DFT results

PtFe₃ (P2/m, monoclinic) by PBEsol -> average of the 8 shortest interatomic distances from the Pt site 2.576 Å